Calculated properties

We ran PBEsol on the band of the C-O stretch of CO bonded to W (the lower in wavenumber of 2 such; 2 modes per cell) at the reacting site before the step W(CO)5* → W(CO)4* + CO* (earlier: W(CO)6 dissociates at its bond to CO) on clean (0001) surface of ruthenium (A_cell = 1.0 nm²) and found that its bond length averaged over the stretching bonds is 1.153 Å. We ran DD-RSH-CAM on Mo-site La (La_{Mo}) in 2H-molybdenum ditelluride [P6_3/mmc, no. 194] (remark: this charge state isn't settled) and found that its d_NN(La–Te) at q = 0 is 3.02 Å, its Δr(La) from the lattice site, q = 0 is 0.03 Å, its d_NN(La–Te) at q = -1 is 3.02 Å, its Δr(La) from the lattice site, q = -1 is 0.04 Å, its d_NN(La–Te) at q = -2 is 3.01 Å and its Δr(La) from the lattice site, q = -2 is 0.02 Å. When the recoil ejection of SiCl from the surface of Si(100)-(2×1), with one Cl on each dimer atom (kick 25° from the outward normal at a random open azimuth to the group SiCl as a whole, which has 3 Si-Si bonds to the surface and whose Si lies 1.94 Å below the highest atom, 1.18 nm² cell at 0 K) is calculated with r2SCAN molecular dynamics (remark: this method missed its lab check on differences between elements' cohesive energies; the threshold for a recoil of one of its atoms alone could be quite different), the threshold recoil energy is 9.17 eV and the ratio of the threshold recoil energy T_th to the fixed-atom removal energy E_rem is 1.47. When diffusion of subsurface H toward the Pd(111) surface (H coverage 10.1 atoms/nm² (6 per cell), most weakly bound atom moving from its most stable subsurface site (depth ≤ 2.15 Å) to its most stable surface site, the rest staying adsorbed) is calculated with BEEF-vdW on rescaled rev-vdW-DF2 geometries (remark: not checked against measurements), the overall energy barrier without zero-point correction is 0.03 eV. When a recoiling N atom in GaN [P63mc] (wurtzite structure, bonded to 4 Ga, 192-atom cell at 0 K, kicked about 3° off [11-20], 38° from pointing at a bonded neighbour, on a line that passes 0.2 Å from the N atom 3.2 Å ahead, one trajectory after a recoil of 15.7 eV) is calculated with r²SCAN (remark: not checked against measurements), the stored defect energy after relaxation is 7.48 eV. We ran transition-state theory on HSE06-D3(BJ)//r2SCAN+rVV10 on the etch step (*Ge)2(*GeH)Ge(OCH3) + HCl(g) → (*Ge)2GeCl(OCH3) + *GeH2 (HCl breaking the Ge-Ge dimer bond) on Ge(100)-(2×1), with one H on each dimer atom (1.28 nm² cell) (remark: r2SCAN+rVV10 missed its lab check on barriers) and found that its common logarithm of the rate in s⁻¹ per empty site for crossing the barrier from the gas at 1 Torr and 25 °C is -15.3, its common logarithm of the rate in s⁻¹ per empty site for crossing the barrier from the gas at 1 Torr and 250 °C is -7.4 and its common logarithm of the rate in s⁻¹ per empty site for crossing the barrier from the gas at 1 Torr and 600 °C is -3.0. We ran RPBE on La impurity at the Sigma 3 (111) symmetric tilt boundary about [1-10] in bcc Mo (0.69 nm² per solute atom) (remark: only its sign in r2SCAN was checked against measurements) and found that its Δ(2γ_int) per solute atom in the Rice-Wang model, solute in the as-cleaved position (negative = embrittling) is -1.17 eV. When a germanium monovacancy near the interface of Al2O3 with the (001) face of germanium (Ge region, 7.6 Å from its upper (001) boundary with Al2O3 (interface no. 1), 4 Ge in the site's first coordination shell) is calculated with HISS (remark: one site in one model; a nearby site is lower; a lower state of another sort isn't counted; not converged with the cell's size; the same calculation in HSE06 missed its lab check), the effective correlation energy U_eff at charge state -2 is 0.43 eV. We ran r²SCAN on an O atom (bonded to 3 In and 1 Zn at 1.98 to 2.26 Å) in amorphous In-Zn mixed oxide with a molar In-to-Zn ratio of 2:1 (melt-quench model no. 3, without defects) (remark: such values missed their lab check; a learned potential made the glass) and found that its oxygen-17 quadrupolar coupling C_Q is 1.67 MHz and its quadrupolar asymmetry is 0.54. When gaseous PdH(hfac) (name: (hexafluoroacetylacetonato)hydridopalladium) is calculated with ωB97X-D3(BJ), the center-to-ligand Pd-H separation is 1.504 Å, the length of the shortest bond between central Pd and ligand O is 2.009 Å, the longest Pd–O distance from the central atom to a ligand is 2.106 Å, the smallest H–Pd–O valence angle is 86 deg, the widest H–Pd–O angle is 180 deg and the O-Pd-O bond angle is 94 deg. When an additional He atom in a-Ti42Si8N50 (in one cell, at the most stable site, with nearby atoms Ti 2.34, N 2.48, N 2.56, N 2.57, Ti 2.57, N 2.69 Å away) is calculated with r²SCAN (remark: a learned potential made the glass), the Bader charge on He is -0.05 e, the partial atomic volume Ω_He (rough estimate) is 2.1 Å^3 and the largest displacement of any host atom (here N) is 0.15 Å. When gaseous acac (name: the neutral radical of the acetylacetonato ligand) is calculated with G0W0@ωB97X-D3(BJ)//ωB97X-D3(BJ) (remark: not checked against measurements), the binding energy of occupied level 19 counted down from the HOMO, degenerate levels counted once is 17.9 eV, the binding energy of occupied level 20 counted down from the HOMO, degenerate levels counted once is 19.6 eV, the binding energy of occupied level 21 counted down from the HOMO, degenerate levels counted once is 23.2 eV, the binding energy of occupied level 22 counted down from the HOMO, degenerate levels counted once is 24.4 eV, the binding energy of occupied level 23 counted down from the HOMO, degenerate levels counted once is 25.3 eV and the binding energy of occupied level 24 counted down from the HOMO, degenerate levels counted once is 32.3 eV. We ran r2SCAN-D4//ωB97X-D3(BJ) on the reactant complex of the gas-phase abstraction Ni(Me-amd)2 + OH → Ni(CH3NC(CH3)NCH2)(Me-amd) + H2O (doublet; Me-amd: N,N'-dimethylacetamidinate) (remark: not checked against measurements) and found that its ΔH(298 K) relative to separated reactants is -198.5 kJ/mol. When the etch step (*O)SiF3 + HF(g) + H2O(g) → *OH + H2O(g) + SiF4(g) (HF breaking the last Si-O back bond, with H2O as the proton's relay; once the site has reacted with 2 HF) on a-SiO2, surface OH number density = 4.1 per nm² (four-coordinate silicon site, initial bond distances 1.57, 1.57 and 1.57 Å to fluorine and 1.59 Å to oxygen, 1.45 nm² cell) is calculated with ωB97M-V//r2SCAN+rVV10 (remark: r2SCAN+rVV10 missed its lab check on barriers; one patch of a glass that a learned potential made; one site of one small amorphous model; the surface is metastable, as it has a lower form), the activation energy E_a, referenced to the adsorbed state is 0.58 eV, the ΔE_TS (relative to the separated reactants) is -0.76 eV and the transition-state energy relative to the adsorbed products is 0.22 eV. When a surface Al atom (bonded to 4 N, and to W of the adsorbate; 1.1 Å below the adsorbate-free surface's top heavy atom) beside reacted W(NtBu)2(NMe2)2 (split into C10H24N3W (on Al and N) and C2H6N (on Al)) on AlN(10-10) (clean surface) (adsorbed at an areal density of 0.59/nm²) is calculated with PBEsol ΔSCF on r2SCAN+rVV10 geometries (remark: its lab check passed, but had no case like this; its calibration, in a metal, may not carry over; other products may be lower), the binding energy E_b of the aluminum 2p3/2 level with respect to the vacuum level of the surface without adsorbates (calibrated to one measured line) is 77.60 eV. When diffusion of the pair of substitutional W and a vacancy on Ni sites in bulk CsCl-type NiAl is calculated with RPBE (remark: not checked against measurements), the migration energy barrier is 2.33 eV. We ran LC-ωPBE on a Si dangling bond (backed by three O) near the interface of SiO2 on Si(001) (3.1 Å into the amorphous SiO2 from interface 1, total charge 0, reaction: Si• + HF → Si-F + H) (remark: one path at one site in one model; not checked against measurements) and found that its forward reaction barrier is 0.93 eV. When the reaction Ni(tmeda)Cl2* → Ni(CH3N(CH2)CH2CH2N(CH3)CH3)Cl2* + H* on Ni/Si-terminated NiSi(111) precovered with 2.6 H per nm² (1.54 nm² cell, tmeda: tetramethylethylenediamine) is calculated with harmonic transition-state theory on optB88-vdW//rev-vdW-DF2 (remark: the same calculation in rev-vdW-DF2 missed its lab check on clean surfaces' barriers; only an estimate, as no saddle converged; may be too fast, as any rise to the separated fragments isn't counted), the base-10 logarithm of the reaction probability per incident gas molecule at 300 °C, if not blocked by the layer is -6.7. We ran rev-vdW-DF2 on a layer of atomic N on the ferromagnetic Ni(111) surface (nitrogen coverage 4.2 nm⁻²) (remark: this method missed its lab check on pure metals) and found that its mean E_ads per N from NH3(g) with release of 3/2 H2(g), negative for exothermic adsorption is 0.59 eV. When Fe diffusion by exchange with a vacancy in tungsten semicarbide (W2C) [P-31m, no. 162] (substitutional on the W site, paired with V_W) is calculated with optB86b-vdW on r2SCAN geometries (remark: not checked against measurements), the binding energy of the solute–vacancy pair (positive values mean binding) is 0.27 eV. We ran r2SCAN on rescaled PBEsol geometries on a freestanding NW (wire axis ∥ [110], D = 1.74 nm) of cobalt aluminide (CoAl) [Pm-3m, no. 221] (Al42Co42 per period, 84 atoms in total) and found that its density of states at the Fermi level is 0.318 states/(eV atom). When Zr-site La (La_{Zr}) in monoclinic zirconium oxide [P2_1/c, no. 14] (charge +2, spin 3/2, about C1 symmetry, nucleus: Zr with 7 O at 2.03 to 2.33 Å, 9.43 Å from the atom with the most spin) is calculated with DD-PBE0 on HSE06 geometries (remark: a lower, rearranged state exists; the isotropic part lacks core polarization), the ⁹¹Zr dipolar hyperfine term T (A∥ = a_iso + 2T) is -1.44 MHz. When a lone Ru adatom on 3% biaxially compressed Ag(111) is calculated with r2SCAN+rVV10 (remark: not checked against measurements), the minimum activation energy for surface diffusion by hopping is 0.018 eV. When the band of the Ga-O stretch of OH bonded to Ga (one mode per cell) at the reacting site after the step O-AlCl2* + H2O → O-AlCl(OH)* + HCl (earlier: AlCl3 monomer binds at O-H and loses Cl as HCl) on amorphous InGaZnO4 surface carrying 6.9 × 10¹⁴ OH/cm² (A_cell = 1.2 nm²) is calculated with rev-vdW-DF2 (remark: not checked against measurements; one small patch, and a learned potential made the glass; the product may have lower forms), the infrared intensity per cell for polarization perpendicular to the surface is 11 km/mol.